Calculated properties

A vacancy of Se in zinc-blende ZnSe (F-43m) (in its lowest form at each charge) was studied in DFT (r2SCAN) (remark: not checked against measurements), where its (0/+2) CTL above the VBM equals 1.05 eV, its d(E_T − E_V)/dp, +2/0 level equals -154 meV/GPa and its pressure coefficient of the energy separation from the (+2/0) level up to the CBM equals 219 meV/GPa.
A Pt-on-Ga substitution in monoclinic GaAl7N8 (gallium aluminum nitride) (Cm) (an ordered alloy) was studied in DD-RSH-CAM (remark: spin-orbit coupling matters here, and is left out; less sure for a partly filled d or f shell), where its (-2/-1) CTL above the VBM equals 4.19 eV, its (-2/-1) CTL below the CBM equals 1.80 eV, its (-3/-2) CTL above the VBM equals 4.88 eV and its (-3/-2) CTL below the CBM equals 1.11 eV.
As on Si's site next to Ga on Si's site in α-quartz SiO2 (P3221) (in its lowest form at each charge) was studied in DD-r2SCAN (remark: not checked against measurements), where its (0/+1) CTL above the VBM equals 2.25 eV, its d(E_T − E_V)/dp, +1/0 level equals 18 meV/GPa and its pressure coefficient of the energy separation from the (+1/0) level up to the CBM equals 111 meV/GPa.
Au at an interstitial site in alpha-gallium(III) oxide (R-3c) was studied in r2SCAN with HSE06 band edges (remark: a lower state may be missing; spin-orbit coupling matters here, and is left out; less sure for a partly filled d or f shell; a charge may not be stable; the host's gap may be too narrow; the guest may have taken a host atom's site), where its (+1/+2) CTL above the VBM equals 2.37 eV and its (+1/+2) CTL below the CBM equals 2.27 eV.
Within r2SCAN+rVV10 with HSE06 band edges, a Cd-on-Mo substitution in 2H-molybdenum ditelluride (P63/mmc) is found to have an acceptor ionization energy (-1/0) of 0.65 eV and a (-1/0) CTL below the CBM of 0.54 eV.
Li on Al's site next to S on N's site in wurtzite AlN (P63mc) (in its lowest form at each charge) was studied in DD-r2SCAN (remark: its two charges lie on unlike sites or axes; not checked against measurements), where its (0/+1) CTL above the VBM equals 1.39 eV, its d(E_T − E_V)/dp, +1/0 level equals -2 meV/GPa and its pressure coefficient of the energy separation from the (+1/0) level up to the CBM equals 46 meV/GPa.
A Cr-on-Al substitution in aluminum arsenide (net spin 2 μB at charge +1 and 3 μB at charge 0) was studied in DD-r2SCAN (remark: may be a broken-symmetry spin state), where its (0/+1) CTL above the VBM equals 0.48 eV and its donor ionization energy (0/+1) equals 1.87 eV.
Os on In's site in zinc-blende InP (F-43m) (net spin 0 μB at charge +1 and 1 μB at charge 0) was studied in DFT (r2SCAN) (remark: this method missed its lab check), where its (0/+1) CTL above the VBM equals 0.81 eV and its donor ionization energy (0/+1) equals 0.22 eV.
a single Y atom inserted into an amorphous SiCN:H network with 21 at.% H (mean over cells' lowest sites) was studied in PBEsol on r2SCAN geometries (remark: not checked against measurements; the glass is a bond-switching model; the guest binds to a flaw of the glass in some cells), where its (+1/+3) CTL above the VBM equals 0.49 eV and its (0/+1) CTL above the VBM equals 2.01 eV.
Au at an interstitial site in HZO (Cmmm) was studied in G0W0 from r2SCAN + r2SCAN relaxation energies (remark: a lower state may be missing; spin-orbit coupling matters here, and is left out; less sure for a partly filled d or f shell; the carriers may be the host's own; an unsure finite-size correction; a charge may not be stable; the host's gap may be too narrow; not converged with the cell's size; not checked against measurements), where its (+3/+4) CTL above the VBM equals 0.48 eV.
A Co-on-Al substitution in cubic InAl3As4 (indium aluminum arsenide) (P-43m) (an ordered alloy) was studied in r2SCAN with HSE06 band edges (remark: less sure for a partly filled d or f shell; this method missed its lab check), where its (0/+1) CTL above the VBM equals 0.23 eV, its donor ionization energy (0/+1) equals 1.92 eV, its acceptor ionization energy (-1/0) equals 0.54 eV and its (-1/0) CTL below the CBM equals 1.61 eV.
An Au-on-La substitution in rhombohedral LAO was studied in DD-RSH-CAM (remark: spin-orbit coupling matters here, and is left out; less sure for a partly filled d or f shell; r2SCAN misplaces the host's 4f levels; the host's gap may be too wide), where its (-3/-2) CTL above the VBM equals 5.81 eV and its (-3/-2) CTL below the CBM equals 0.61 eV.
Within DFT (r2SCAN), an oxygen divacancy in monoclinic hafnia (P21/c) (on the O site with 4 Hf neighbours at a mean 2.20 Å and the O site with 4 Hf neighbours at a mean 2.20 Å, net spin 0 μB at charge 0 and 1 μB at charge -1, in a metastable form at charge 0) (remark: this method missed its lab check) is found to have an acceptor ionization energy (-1/0) of 4.02 eV and a (-1/0) CTL below the CBM of 0.56 eV.
Within DD-RSH-CAM, Co at an interstitial site in cubic dysprosia (Ia-3) (remark: a lower state may be missing; less sure for a partly filled d or f shell; a charge may not be stable; the host's gap may be too wide; this method missed its lab check) is found to have a (0/+1) CTL above the VBM of 6.42 eV, a donor ionization energy (0/+1) of 0.30 eV, an acceptor ionization energy (-1/0) of 6.58 eV and a (-1/0) CTL below the CBM of 0.15 eV.
As on O's site in monoclinic ZrO2 (P21/c) (on the O site with 4 Zr neighbours at a mean 2.21 Å, net spin 0 μB at charge +5 and 1 μB at charge +4, in a metastable form at charge +5) was studied in hybrid DFT (HSE06) (remark: it has rearranged away from the named sites; one charge is never the lowest (negative U); an unsure charge correction), where its (+4/+5) CTL above the VBM equals 1.80 eV and its (+4/+5) CTL below the CBM equals 3.49 eV.
Within hybrid DFT (HSE06), a Cd-on-Ga substitution paired with a Zn-on-Ga substitution in gallium(III) nitride (in its lowest form at each charge) (remark: not checked against measurements) is found to have an acceptor ionization energy (-1/0) of 0.43 eV, a d(E_T − E_V)/dp, 0/-1 level of 1 meV/GPa and a pressure coefficient of the energy separation from the (0/-1) level up to the CBM of 37 meV/GPa.
A Li-on-Al substitution in cubic GaAl3P4 (gallium aluminum phosphide) (P-43m) (an ordered alloy) was studied in r2SCAN with HSE06 band edges + a polaron self-interaction correction (remark: may be too deep), where its (-2/-1) CTL above the VBM equals 0.95 eV and its (-2/-1) CTL below the CBM equals 1.35 eV.
Within DD-r2SCAN, Ge on C's site next to N on C's site in C (Fd-3m) (in its lowest form at each charge) is found to have an acceptor ionization energy (-1/0) of 4.57 eV, a d(E_T − E_V)/dp, 0/-1 level of 4 meV/GPa and a pressure coefficient of the energy separation from the (0/-1) level up to the CBM of 2 meV/GPa.
Within DD-RSH-CAM + a hydrogenic model with r2SCAN's band mass, K on Ge's site in Ge4Se3S (P-1) (an ordered alloy, on the 2i site with 1 S + 2 Se neighbours at a mean 2.53 Å) (remark: this method missed its lab check) is found to have an acceptor ionization energy (-1/0) of 0.04 eV and a (-1/0) CTL below the CBM of 1.37 eV.
Interstitial C in Zn4SeS3 (P-43m) (an ordered alloy) was studied in DD-RSH-CAM (remark: a lower state may be missing; a charge may not be stable; this method missed its lab check), where its (+3/+4) CTL above the VBM equals 0.13 eV, its (+3/+4) CTL below the CBM equals 3.58 eV, its (+2/+3) CTL above the VBM equals 0.68 eV, its (+2/+3) CTL below the CBM equals 3.02 eV, its (+1/+2) CTL above the VBM equals 0.81 eV and its (+1/+2) CTL below the CBM equals 2.90 eV.
Within DD-RSH-CAM, a Zr-on-Ge substitution in triclinic Ge4SeS3 (P-1) (an ordered alloy, on the 2i site with 2 S + 1 Se neighbours at a mean 2.48 Å) (remark: less sure for a partly filled d or f shell) is found to have a (+1/+2) CTL above the VBM of 0.63 eV, a (+1/+2) CTL below the CBM of 0.94 eV, a (0/+1) CTL above the VBM of 1.30 eV and a donor ionization energy (0/+1) of 0.27 eV.
Interstitial Pt in cubic Sc2O3 (Ia-3) was studied in G0W0 from r2SCAN + r2SCAN relaxation energies (remark: a lower state may be missing; spin-orbit coupling matters here, and is left out; less sure for a partly filled d or f shell; the host's gap may be too narrow; not converged with the cell's size; not checked against measurements), where its (0/+2) CTL above the VBM equals 2.80 eV.
Within r2SCAN+rVV10 with HSE06 band edges, Ni at an interstitial site in 1T-hafnium disulphide (remark: a lower state may be missing; less sure for a partly filled d or f shell) is found to have a (0/+2) CTL above the VBM of 0.90 eV and a (0/+2) CTL below the CBM of 0.96 eV.
Within hybrid DFT (HSE06), a Nb-on-B substitution in monoclinic Al7BN8 (Cm) (an ordered alloy) (remark: less sure for a partly filled d or f shell; the host's gap may be too narrow) is found to have a (+1/+2) CTL above the VBM of 2.40 eV, a (+1/+2) CTL below the CBM of 2.65 eV, a (0/+1) CTL above the VBM of 3.08 eV and a donor ionization energy (0/+1) of 1.96 eV.
Within dielectric-dependent range-separated hybrid r2SCAN, the Cr adatom defect in free-standing monolayer phosphorene (remark: the same atoms are lower as another defect; such values missed their lab check) is found to have a (0/+1) CTL above the VBM of 1.09 eV, a donor ionization energy (0/+1) of 1.06 eV and a vacuum-aligned ε(+1/0) of -4.67 eV.
Measurements on CdTe (F-43m) find a defect level above the valence band of 90 meV (polycrystal, for As, acceptor, low-temperature photoluminescence) and a defect level above the valence band of 92 meV (for As, acceptor, Te site, photoluminescence). Within DD-r2SCAN, an As-on-Te substitution in cadmium telluride (net spin 1 μB at charge 0 and 0 μB at charge -1) (remark: one charge is never the lowest (negative U)) is found to have an acceptor ionization energy (-1/0) of 0.25 eV and a (-1/0) CTL below the CBM of 1.55 eV.
Within DD-r2SCAN, a Si-on-Al substitution paired with a Zn-on-Al substitution in alpha-aluminum oxide (in its lowest form at each charge) (remark: its two charges lie on unlike sites or axes; not checked against measurements) is found to have a (0/+1) CTL above the VBM of 1.27 eV, a d(E_T − E_V)/dp, +1/0 level of 3 meV/GPa and a pressure coefficient of the energy separation from the (+1/0) level up to the CBM of 47 meV/GPa.
Substitutional Sb paired with substitutional Te in silicon (net spin 0 μB at charge +3 and 1 μB at charge +2) was studied in DD-r2SCAN (remark: the pair isn't bound at some charges), where its (+2/+3) CTL above the VBM equals 0.00 eV and its (+2/+3) CTL below the CBM equals 1.15 eV.
A Sn-on-Mg substitution in magnesia (net spin 0 μB at charge +2 and 1 μB at charge +1) was studied in DFT (r2SCAN) (remark: one charge is never the lowest (negative U); this method missed its lab check), where its (+1/+2) CTL above the VBM equals 3.82 eV and its (+1/+2) CTL below the CBM equals 1.87 eV.
A La-on-Zr substitution paired with a N-on-O substitution in zircon (ZrSiO4) (in its lowest form at each charge) was studied in DD-r2SCAN (remark: the pair may not be bound; not checked against measurements), where its (-2/-1) CTL above the VBM equals 3.76 eV, its d(E_T − E_V)/dp, -1/-2 level equals 10 meV/GPa and its pressure coefficient of the energy separation from the (-1/-2) level up to the CBM equals 17 meV/GPa.
Within HSE06 + a hydrogenic model with r2SCAN's band mass, a Gd-on-Ge substitution in alpha-germanium monoselenide (remark: this method missed its lab check; 4f levels left out) is found to have a (0/+1) CTL above the VBM of 1.36 eV and a donor ionization energy (0/+1) of 0.01 eV.
Rh on In's site in InAlP2 (P-4m2) was studied in G0W0 from r2SCAN + r2SCAN relaxation energies (remark: less sure for a partly filled d or f shell; a charge may not be stable; not converged with the cell's size; not checked against measurements), where its (+1/+2) CTL above the VBM equals 0.15 eV.